[DD-PBE0] fluorine incorporated in place of oxygen in an amorphous In-Ga-O network (In-to-Ga ratio of 1 to 5), O site originally coordinated by two Ga at 1.87 and 1.94 Å and one In at 2.16 Å (remark: a learned potential made the glass; not checked against measurements; one site in one model): Fermi level, counted upwards from the conduction band minimum, at which the ion takes two electrons and parts into a neutral O vacancy and a distant ion (charge +1) = -0.12 eV
[optB88-vdW//rev-vdW-DF2] conversion of adsorbed N₂O to adsorbed N₂ plus adsorbed oxygen on Ru(0001) covered beforehand by 1.3 DMBD per nm², 1.59 nm² cell, dmbd: 2,3-dimethylbutadiene (remark: the same calculation in rev-vdW-DF2 missed its lab check on clean surfaces' barriers; the clean surface's value is doubtful; the clean surface's cell may differ in width): transition-state energy relative to that on the clean surface, both referenced to the gas phase = -0.05 eV
[HSE06 on r²SCAN geometries] gallium zinc oxide (amorphous, 1 Ga per 1 Zn), Zn atom (bonded to 4 O; 3.80 Å from the defect) at an O vacancy (charge +2; the missing O was bonded to 3 Ga; nearest metals Ga at 1.8 Å, Ga at 1.8 Å, Ga at 2.3 Å, Zn at 3.3 Å and Zn at 3.4 Å) (remark: such values missed their lab check; a learned potential made the glass; includes a lasting rearrangement of the glass): ⁶⁷Zn quadrupolar coupling constant C_Q = 12.9 MHz
[HSE06 ΔSCF on r²SCAN+rVV10 geometries] beta-Si₃N₄ (101̄0) (clean surface), Ga atom (in a molecule with no bond to the surface; bonded to 2 C) of intact adsorbed GaMe3, surface coverage 0.76 nm⁻² (remark: not checked against measurements; partly dissociated, with a bond stretched by over 18%; at best metastable, as a reacted form is lower; less sure, as electrons probably drifted into a level that the hole pulls down; a charge-transfer final state, so the main line may lie higher): shift in gallium 2p3/2 core-electron binding energy (ΔCEBE) from Ga bonded to 3 C in the free Ga(CH₃)₃ molecule = 2.34 eV
[LAK ΔSCF on r²SCAN geometries] amorphous mixed oxide of indium, gallium and zinc in the atomic proportions 2:1:3, O atom (neighbours Ga at 1.90 Å (which has 4 O), Zn at 2.04 Å (4 O), Zn at 2.19 Å (4 O), In at 2.21 Å (5 O); 2.19 Å from the defect) at an O vacancy (charge 0; the missing O was bonded to 3 In and 1 Zn; nearest metals In at 2.2 Å, In at 2.3 Å, Zn at 2.4 Å, Zn at 3.2 Å and Zn at 3.2 Å) (remark: not checked against measurements; a learned potential made the glass; it may ionize in a larger cell; includes a lasting rearrangement of the glass): O 1s core-level binding energy shift relative to the O average in the defect-free film = 0.49 eV
[HSE] cuprite Cu₂O, H interstitial (Hᵢ), M_tot = 1 μ_B at q = 0, M_tot = 0 μ_B at q = -1, metastable state at q = -1 (remark: such values missed their lab check): emission linewidth at 0 K for electron capture by the 0 charge state = 0.15 eV, emission FWHM at 0 K for hole capture in charge state -1 = 0.17 eV
[r²SCAN+rVV10] a rearranged form of bare C54-TiSi2(001), after adsorbing 0.6 N per nm², 1.57 nm² cell (remark: a rebuilt layer, which a real surface needn't reach): average Bader charge on added N atoms bonded to 1 Si and 3 Ti = -1.91 e, ⟨d_N–Ti⟩ for added N with 1 Si and 3 Ti neighbors = 2.063 angstrom, mean N-Si bond length for added N bonded to 1 Si and 3 Ti = 1.771 angstrom
[HSE] wurtzite AlN, Y replacing Al adjacent to Zr replacing Al (YAl–ZrAl), charge -1, spin 1, about Cs symmetry, nucleus: Al with 4 N at 1.80 to 1.92 Å, 3.23 Å from the atom with the most spin, mean of 2 alike (remark: sensitive to the k-mesh): e²qQ/h of ²⁷Al = -4.74 MHz, EFG asymmetry parameter η = 0.71, spin density integrated over the atom's Voronoi cell = 0.012 electrons, s contribution to the site's PAW-sphere spin magnetisation = 0.002 electrons, p-orbital spin population in the atom's PAW sphere = 0.003 electrons, d contribution to the site's PAW-sphere spin magnetisation = 0.002 electrons
[r²SCAN+rVV10] H/Si(001)-(2×1) (fully covered apart from the reacting sites), band of the scissor of GeH2 bonded to Ge and Si (one mode per cell) at the reacting site after the step Ge2H6(g) → Ge2H5* + H* (at the two atoms of one dimer (bare Si and bare Si)), in-plane cell area of 2.4 nm² (remark: the product may have lower forms): harmonic vibrational wavenumber ν̃ = 858 1/cm, ν̃_harm with H replaced by ²H = 611 1/cm
[r²SCAN+rVV10//rev-vdW-DF2] SiH₂I₂ on the Si-terminated CoSi₂(111) surface bearing 3.4 acetylacetonate ligands per nm², 1.49 nm² cell, acac: acetylacetonate (remark: the same calculation in rev-vdW-DF2 missed its lab check on clean surfaces; the surface itself rearranges; the layer rearranges into a lower form than its reference; the layer has a lower arrangement that the search missed; the clean surface's cell may differ in width): ΔE_ads relative to the clean surface (positive = weaker adsorption) = 0.17 eV
[PBEsol on HSE06 geometries] wurtzite GaN (space group P63mc), Mn on Ga's site, charge +1, spin 3/2, about Cs symmetry, nucleus: Ga with 4 N at 1.93 to 2.02 Å, 3.18 Å from the atom with the most spin (remark: the isotropic part lacks core polarization): ⁶⁹Ga isotropic hyperfine coupling = 20.3 MHz, dipolar hyperfine coupling T(⁶⁹Ga) (A∥ = A_iso + 2T) = 1.30 MHz
[transition-state theory with Eckart tunneling on ωB97M-V//ωB97X-D3(BJ)] the gas-phase abstraction YCl3 + SiCl3 → YCl2 + SiCl4 (remark: not checked against measurements; in ωB97M-V at 300 °C it's limited by the products' separation, so only an upper bound; overstated, as the saddle lies below the reactants): decadic logarithm of the fraction of reactive collisions in the infinite-pressure limit at 100 °C = -8.3, decadic logarithm of the fraction of reactive collisions in the infinite-pressure limit at 200 °C = -6.7, decadic logarithm of the fraction of reactive collisions in the infinite-pressure limit at 300 °C = -5.6, decadic logarithm of the fraction of reactive collisions in the infinite-pressure limit at 400 °C = -4.9
[optB88-vdW on rev-vdW-DF2 geometries] bare MgO(100), ordered monolayer of the alcohol C8H18O (R-OH → RO* + H*, R = octyl, H* on a surface anion), 3.79 molecules per nm², 1 per cell (remark: not checked against measurements; protons moved, so the layer isn't quite the equation's product): reaction energy per molecule relative to the uncoated surface and gas-phase molecules (negative = favorable) = -1.59 eV
[HSE06 (relaxed in HSE06)] interstitial H in non-crystalline Sn-Zn oxide of metal ratio Sn:Zn = 1:1, average over samples, Fermi energy at the conduction band bottom, with respect to ½H₂ (remark: a learned potential made the glass; the activation energy is too high, to judge by measurements on In-Ga-Zn oxides): E_form,min + E_mig (long-range), charge +1 = 0.08 eV
[HSE06 on r²SCAN geometries] amorphous In-Zn oxide (In:Zn = 1:1), O atom (bonded to 2 In and 2 Zn; 3.79 Å from the defect) at interstitial H (charge -1; as H on metal; nearest metals Zn at 1.7 Å, Zn at 1.8 Å, Zn at 2.8 Å, Zn at 3.1 Å and In at 3.5 Å) (remark: such values missed their lab check; a learned potential made the glass; usually not the lowest form at this charge): ¹⁷O quadrupole coupling constant (C_Q) = 2.85 MHz
[transition-state theory on RPBE with r²SCAN+rVV10's prefactor] a single W adatom on Cu(110) under 1.5% of biaxial tension (remark: not checked against measurements; the adatom is metastable, as it's lower once it enters or rearranges the surface; functionals disagree on its spin; the prefactor is assumed, and may be tenfold off; only a scale, as the barrier is under 3 kT): per-path rate constant for adatom exchange with a surface atom at 100 °C = 1.9e+11 s⁻¹, per-path rate constant for adatom exchange with a surface atom at 250 °C = 4.1e+11 s⁻¹, per-path rate constant for adatom exchange with a surface atom at 400 °C = 6.3e+11 s⁻¹
[RPBE//r²SCAN+rVV10] H-covered Si(001)-2×1, strained by +1.5% in its plane, neutral Bi atom on Si's site, 2.44 nm² cell (remark: r2SCAN+rVV10 missed its lab check): energy change on moving the atom from the ninth to the sixth layer = 0.00 eV, E_seg(L9→L1), that site's H going to ½ H₂(g), negative if favourable = -1.83 eV
[DD-PBE0 on r²SCAN geometries] an extra Nb atom in hydrogenated amorphous silicon carbonitride (SiCN:H) with 39% H, charge 0, mean over cells' lowest sites (remark: not checked against measurements; the glass is a bond-switching model): solution energy relative to a free Nb atom = -4.00 eV
[HSE] ordered Hf₀.₅Zr₀.₅O₂ (space group Pc, No. 7), La replacing Hf adjacent to an O vacancy defect (LaHf–VO), polar orthorhombic phase, Hf and Zr in alternate (001) planes, charge -2, spin 1/2, on the O site with 2 Hf and 1 Zr at a mean 2.11 Å, about C1 symmetry, nucleus: La with 7 O at 2.33 to 2.89 Å, part of the defect, 3.53 Å from the atom with the most spin: spin density integrated over the atom's Voronoi cell = 0.114 electrons, p-orbital spin population in the atom's PAW sphere = 0.005 electrons, d contribution to the site's PAW-sphere spin magnetisation = 0.046 electrons, atomic f spin population ρf (PAW sphere) = 0.009 electrons
[binary-encounter-Bethe (BEB) theory on G0W0 levels//ωB97X-D3(BJ)] gaseous VO(OH)3, name: trihydroxooxovanadium (remark: not checked against measurements): rate coefficient for ionization by electron impact (Maxwell–Boltzmann distribution, k_BT_e = 2 eV) = 1.1e-16 m³/s, rate coefficient for ionization by electron impact (Maxwell–Boltzmann distribution, k_BT_e = 3 eV) = 1.3e-15 m³/s, rate coefficient for ionization by electron impact (Maxwell–Boltzmann distribution, k_BT_e = 5 eV) = 1e-14 m³/s, rate coefficient for ionization by electron impact (Maxwell–Boltzmann distribution, k_BT_e = 10 eV) = 6.2e-14 m³/s
[r²SCAN + T-matrix and Boltzmann transport] monoclinic HfO₂ (space group P2₁/c, No. 14), P replacing O (PO), mean over crystal directions, 1×10²⁰ cm⁻³ defects of net charge +1, phosphorus displaced on relaxation to a quasi-interstitial position by the empty threefold oxygen site, scattering by free electrons and holes omitted (remark: this method missed its lab check on dopants that give free carriers; the host's anharmonic force constants fit less well than usual): κL (300 K, defect mass perturbation only) = 12.9 W/(m K)
[rev-vdW-DF2] bilayer of GaSe-type In2SSe (S-In-In-Se from the bottom) on GaSe-type In2SSe (Se-In-In-S from the bottom) sliding from AbbA BaaB to AbbA CbbC stacking, stacking listed bottom to top, anions in uppercase (remark: not checked against measurements; sensitive to the choice of valence shells): interlayer binding energy (in AbbA CbbC stacking) = 15.93 meV/Å², sliding barrier out of AbbA CbbC stacking = 24.48 meV per unit cell, sliding barrier per area (out of AbbA CbbC stacking) = 1.805 meV/Å², ΔE_slide out of AbbA BaaB stacking = 19.98 meV per unit cell, peak interlayer shear stress (out of AbbA CbbC stacking) = 409 MPa
[GGA-PBEsol] α-cristobalite SiO2(101) with 4.9 single silanols per nm², band of the Hf-O stretch of OH bonded to Hf (mixed with the Hf-O stretch of O bonded to Hf and Si; the lower in wavenumber of 2 such; one mode per cell) at the reacting site after the step Hf-O-H* + SiH(NMe2)3 → Hf-O-SiH(NMe2)2* + HNMe2 (earlier: HfCl4 binds at O-H and loses Cl as HCl, then H2O replaces the grafted group's Cl with OH, releasing HCl (three times)), 1.6 nm² cell (remark: the product may have lower forms): mean internuclear distance r of the bonds taking part in the stretch = 2.060 angstrom
[HSE] alpha-Ge, substitutional N dopant adjacent to a substitutional Sn dopant (NGe–SnGe), minimum-energy configuration at every charge state: V_rel (q = 0) = -13.2 Å³, strain derivative of the formation energy in charge state 0 under tensile biaxial strain in the (001) plane = 78 meV/%, rate of change of the formation energy with uniaxial-stress tensile strain along [110], q = 0, lowest value over orientations = 37 meV/%, strain derivative of the defect formation energy for uniaxial stress along [110] (tensile strain positive), charge state 0, maximum over defect orientations = 39 meV/%
[r²SCAN+rVV10] scandium and vanadium co-doped o-HfO₂ (Pbcn), dopant contents 6.25% Sc and 6.25% V of cation sites, fully relaxed, single Hf₂₈Sc₂V₂O₆₄ SQS: CN_eff(O) = 2.8, average bond distance of O to its bonded neighbors = 2.049 angstrom
[DD-PBE0 on HSE06 geometries] 4H-SiC (space group P6₃mc, No. 186), Be replacing Si (BeSi), 4H polytype, charge -1, spin 1/2, on the hexagonal site of Si, about Cs symmetry, nucleus: Be with 3 C at 1.82 to 1.83 Å, part of the defect, 2.29 Å from the atom with the most spin: isotropic hyperfine coupling constant for ⁹Be = 1.48 MHz, ⁹Be dipolar HFC constant A_dip (A∥ = A_iso + 2A_dip) = -1.31 MHz, ⁹Be quadrupole coupling constant = 1.66 MHz, spin density integrated over the atom's Voronoi cell = 0.052 electrons
[r²SCAN+rVV10] Si0.5Ge0.5(100)-(2×1), with one H on each dimer atom, band of the N-C stretch of CH2 bonded to C and N (mixed with the N-C stretch of CH3 bonded to N; the higher in wavenumber of 2 such; 3 modes per cell) at the reacting site after the step Si-H* + Hf(NEtMe)4 → Si-Hf(NEtMe)3* + HNEtMe, 1.2 nm² cell (remark: one random arrangement of the alloy; the product may have lower forms): minimum harmonic wavenumber among the band's modes = 1176 1/cm, position of the band's highest-lying mode in the harmonic approximation = 1184 1/cm
[HSE] oxygen vacancy near the a-Al₂O₃/β-Ga₂O₃(2̄01) interface, site in the amorphous Al₂O₃ film, 3.1 Å off interface 1, CN = 3 (Al) (remark: one site in one model): total spin magnetization in charge state +1 = 1 Bohr magnetons, smallest Al-Al interatomic distance across the vacant site (charge state +1) = 3.52 angstrom, largest Hirshfeld atomic magnetic moment, on Al, in charge state +1 = 0.29 Bohr magnetons
[HSE06 on r²SCAN geometries] Ca atom dissolved interstitially in amorphous Zn₂SiO₄, q = 0, average of the lowest-energy sites of the cells (remark: not checked against measurements; a learned potential made the glass; charge or spin leaves the guest in some cells; the glass settled further in some cells): solution energy relative to a free Ca atom = -4.29 eV
[transition-state theory with Eckart tunneling on r²SCAN-D4//ωB97X-D3(BJ)] the gas-phase addition WO2Cl2 + H2S → WO(OH)(SH)Cl2 (remark: not checked against measurements; may be far slower at low pressure): log10 of the bimolecular rate constant in cm³/(molecule·s) at 100 °C (high-pressure limit) = -20.5, log10 of the bimolecular rate constant in cm³/(molecule·s) at 200 °C (high-pressure limit) = -19.2, log10 of the bimolecular rate constant in cm³/(molecule·s) at 300 °C (high-pressure limit) = -18.2, log10 of the bimolecular rate constant in cm³/(molecule·s) at 400 °C (high-pressure limit) = -17.5
[LAK on r²SCAN geometries] gallium zinc oxide (amorphous, 1 Ga per 2 Zn), O atom (bonded to 3 Zn; 2.81 Å from the defect) at interstitial H (charge -1; as a hydroxyl; nearest metals Ga at 2.5 Å, Zn at 2.6 Å, Zn at 2.7 Å, Zn at 2.8 Å and Ga at 2.8 Å) (remark: such values missed their lab check; a learned potential made the glass; metals trap two of the electrons, and in HSE06 such forms are almost never as stable as charge +1): ¹⁷O quadrupole coupling constant (C_Q) = 3.92 MHz
[DD-PBE0 on HSE06 geometries] monoclinic ZrO₂ (space group P2₁/c, No. 14), F replacing O adjacent to Sr replacing Zr (FO–SrZr), charge 0, spin 1/2, on the O site with 3 Zr at a mean 2.09 Å, about C1 symmetry, nucleus: Zr with 7 O at 2.05 to 2.25 Å, 3.12 Å from the atom with the most spin (remark: this charge is never the stable one; the isotropic part is numerically unsure by about 3 MHz; the isotropic part lacks core polarization): ⁹¹Zr isotropic hyperfine coupling constant = 4.01 MHz